Compound & System & Functional & Remark & Result \\
\hline
am-InGaZnO₄ with a surface OH concentration of 6.9 per nm² & surface O atom (bonded to 2 Ga, and to Zn of the adsorbate; 1.2 Å below the adsorbate-free surface's top heavy atom) beside the adsorbed product of the step O-ZnEt* + H2O → O-Zn(OH)* + C2H6 (earlier: ZnEt2 binds at O-H and loses Et as C2H6), 0.86 nm⁻² coverage & PBEsol ΔSCF on r²SCAN+rVV10 geometries & its lab check passed, but had no case like this; one small patch, and a learned potential made the glass; the surface is metastable, as it has a lower form; the product may have lower forms & BE(O 1s) relative to E_vac of the surface prior to adsorption (single-line experimental calibration) 535.80 eV; O 1s CLS relative to the substrate component 1.15 eV \\
gas-phase ligand exchange RhCp(CO)2 + AlH3 → RhH(CO)2 + AlH2Cp & - & r²SCAN-D4//ωB97X-D3(BJ) & not checked against measurements & enthalpy of reaction at 298 K 96.6 kJ/mol \\
reaction step from Al(CH₃)₃I* and MoO₂I* to Al(CH₃)₂I* and MoO₂(CH₃)I* on the Mo(321) facet & - & RPBE//rev-vdW-DF2 & this method puts whole depositions too far uphill & energy change of the surface reaction, each species adsorbed on its own -0.94 eV \\
gaseous MoS & name: molybdenum monosulfide & ωB97M-V without VV10//ωB97X-D3(BJ) & - & dipole moment μ 4.69 D \\
Cl substituting for N in a stack of amorphous HfO₂ sandwiched between TiN(001) electrodes, with 5.2 nm⁻² of excess O & outermost electrode layer at interface 1, site coordinated by 1 Hf + 5 Ti, 8.6×10¹³ cm⁻² & LAK & one site in one model; includes another atom's leaving its site; another form of the defect shifts it differently; only its sign was checked against measurements & shift of the metal/oxide barrier for electrons (positive toward higher effective work function) -0.32 eV \\
amorphous In-Ga-Zn oxide (In:Ga:Zn = 3:1:2) & O atom (bonded to 1 In, 1 Ga and 2 Zn at 1.88 to 2.32 Å), defect-free, quenched sample 4 & HSE06 on r²SCAN geometries & such values missed their lab check; a learned potential made the glass & ¹⁷O quadrupole coupling constant (C_Q) -2.52 MHz \\
gas-phase dissociative electron attachment e⁻ + n-C5H12 → CH3CHCH2CH2CH3⁻ + H & parent molecule: pentane & r²SCAN-D4//ωB97X-D3(BJ) & not checked against measurements & thermochemical threshold Eth(0 K) 4.20 eV \\
homonuclear pair of neutral beryllium atoms in isolation & putative electronic ground state & scalar-relativistic r²SCAN & - & highest occupied orbital eigenvalue εH at 0.25 Å -8.76 eV; highest occupied orbital eigenvalue εH at 0.3 Å -8.07 eV; highest occupied orbital eigenvalue εH at 0.35 Å -7.57 eV; highest occupied orbital eigenvalue εH at 0.4 Å -7.21 eV; highest occupied orbital eigenvalue εH at 0.45 Å -6.92 eV; highest occupied orbital eigenvalue εH at 0.5 Å -6.70 eV \\